Relaxed structures from a DFT study of N on O's site next to Si on Hf's site in HfSiO4 (I41/amd)

They can include metastable forms, forms that only their symmetry keeps from distorting, and reference structures, such as a clean host or a free molecule. Many lattices were held, and may come from another functional. Learned potentials proposed many of the starting structures, and made any amorphous part.

A supercell with the defect (29 Hf, 1 N, 119 O and 31 Si atoms, net moment 1 μB), relaxed in HSE06:
180
Lattice="9.8718 3.2906 8.9562 3.2906 -9.8718 -8.9562 -3.2906 9.8718 -8.9562" pbc="T T T"
O 0 0.445 -16.832
Si 0.001 1.65 -15.711
O 1.21 -1.509 -15.238
O 1.322 1.638 -14.822
Hf 3.224 1.644 -14.242
O 3.277 -0.417 -13.771
N 0 3.383 -13.035
Si 3.29 -1.627 -12.689
O 2.097 -4.903 -12.288
O 4.325 1.649 -12.291
Si 0.001 1.649 -12.189
O 1.803 1.645 -12.21
O 2.079 -1.62 -11.601
O 4.504 -1.637 -11.606
Si 3.318 -4.92 -11.211
Si 3.121 1.642 -11.198
Hf -0.006 4.905 -11.172
O 6.544 0.437 -10.799
O 6.538 2.856 -10.795
O 0.002 0.486 -10.749
O 0 2.803 -10.701
O 3.301 -6.14 -10.142
O 3.303 -3.712 -10.123
O 3.204 0.431 -10.109
O 3.195 2.851 -10.108
Hf 3.291 -8.227 -9.708
Hf 3.292 -1.646 -9.698
Si 6.561 1.645 -9.709
Hf 3.282 4.927 -9.704
Si 0.002 1.631 -9.576
O 1.212 -1.631 -9.281
O 5.37 -1.649 -9.292
O -1.215 4.928 -9.274
O 1.207 4.925 -9.278
O 5.351 4.939 -9.327
O 5.385 -4.928 -8.636
O 5.349 1.627 -8.631
O 7.781 1.64 -8.629
O -1.216 8.205 -8.621
O 1.219 1.62 -8.538
Hf 3.295 -4.963 -8.229
Si 6.583 -1.643 -8.208
Hf 3.302 1.635 -8.188
Si -0.002 4.935 -8.19
Si 6.555 4.936 -8.232
O 3.291 -7.013 -7.87
O 3.288 -2.886 -7.793
O 3.298 -0.452 -7.782
O 3.31 3.715 -7.791
O 3.302 6.143 -7.798
O 6.502 3.709 -7.172
O 6.506 6.161 -7.171
O 6.586 -2.857 -7.125
O 6.582 -0.431 -7.124
O 0.002 3.722 -7.107
O 0 6.152 -7.115
Hf 6.576 -4.943 -6.723
Si 3.287 -1.679 -6.711
Hf 6.596 1.656 -6.716
Si 3.314 4.932 -6.709
Hf -0.009 8.241 -6.717
Hf 0.002 1.64 -6.65
O 2.073 -5.038 -6.299
O 4.503 -5.031 -6.303
O 2.09 1.636 -6.273
O 4.518 1.627 -6.298
O 8.667 1.777 -6.285
O 2.075 8.223 -6.309
O 4.503 8.23 -6.309
O 8.551 4.928 -5.866
O 2.076 -1.689 -5.622
O 4.497 -1.69 -5.622
O 8.667 -1.598 -5.619
O 2.101 4.93 -5.627
O 4.522 4.932 -5.616
Hf 6.649 4.93 -5.286
Si 3.288 -5.127 -5.221
Hf 6.581 -1.644 -5.22
Si 3.312 1.621 -5.208
Si 9.875 1.887 -5.182
Hf 0.024 4.951 -5.216
Si 3.289 8.227 -5.228
O 6.546 -6.157 -4.824
O 6.572 -3.726 -4.814
O -0.003 0.428 -4.794
O 6.594 0.436 -4.814
O 0.004 2.862 -4.794
O 6.606 2.866 -4.819
O 0.003 7.029 -4.813
O 6.608 6.997 -4.821
O 3.287 -3.896 -4.14
O 9.858 -3.684 -4.137
O 3.303 0.397 -4.136
O 9.877 0.619 -4.133
O 3.324 2.841 -4.131
O 9.873 3.125 -4.076
O 3.309 7.013 -4.144
O 3.273 9.442 -4.143
Si 6.564 -4.946 -3.74
Hf 3.28 -1.699 -3.743
Hf 9.88 -1.585 -3.745
Si 0 1.646 -3.715
Si 6.597 1.654 -3.736
Hf 3.361 4.929 -3.73
Si 6.584 8.207 -3.736
O 1.193 -1.676 -3.331
O 5.364 -1.663 -3.324
O 7.797 -1.625 -3.322
O 1.251 4.948 -3.328
O 5.549 4.939 -3.335
O 8.071 4.938 -3.253
O 5.346 -4.973 -2.66
O 7.773 -4.939 -2.657
O 5.385 1.646 -2.657
O 7.804 8.188 -2.656
O 1.222 1.643 -2.65
O 7.807 1.667 -2.647
O 5.375 8.216 -2.649
Hf 9.858 -4.915 -2.242
Si 6.58 -1.646 -2.241
Hf 3.304 1.627 -2.241
Hf 9.878 1.672 -2.234
Si 6.753 4.94 -2.241
Hf 3.292 8.228 -2.247
O 3.278 -2.882 -1.85
O 9.875 -2.827 -1.845
O 3.283 -0.46 -1.84
O 9.88 -0.404 -1.849
O 3.338 3.728 -1.842
O 3.334 6.147 -1.845
O 6.575 -2.865 -1.166
O 6.582 -0.431 -1.161
O 6.674 3.73 -1.154
O 6.573 10.291 -1.166
O 6.675 6.149 -1.149
Si 3.285 -1.669 -0.755
Si 9.873 -1.621 -0.758
Si 3.316 4.938 -0.756
Hf 6.59 1.652 -0.75
Hf 6.581 8.229 -0.738
O 11.063 -4.932 -0.353
O 2.099 1.645 -0.352
O 4.521 1.643 -0.37
O 8.668 1.664 -0.328
O 4.505 8.232 -0.335
O 4.504 -1.676 0.319
O 8.654 -1.617 0.317
O 11.085 -1.624 0.326
O 4.527 4.955 0.324
O 8.656 4.915 0.418
Hf 6.577 -1.645 0.743
Si 3.317 1.646 0.724
Hf 6.578 11.554 0.748
Si 9.874 1.645 0.763
Hf 6.575 4.944 0.768
O 6.573 0.438 1.159
O 6.561 2.866 1.165
O 6.576 7.036 1.176
O 6.582 9.473 1.17
O 3.37 0.42 1.786
O 9.868 0.426 1.835
O 3.367 2.873 1.785
O 9.872 2.85 1.856
Hf 9.872 -1.658 2.232
Si 6.559 1.65 2.247
Si 6.586 8.262 2.248
O 7.785 4.949 2.683
O 5.357 4.955 2.658
O 5.351 1.651 3.34
O 7.771 1.652 3.331
O 7.796 8.27 3.335
Hf 9.848 1.628 3.741
Si 6.563 4.963 3.749
O 9.866 -0.449 4.142
O 6.549 3.743 4.826
Hf 6.513 1.654 5.228
O 8.622 1.634 5.631
O 8.649 4.939 6.306
Si 9.846 1.629 6.706
O 9.862 2.849 7.775
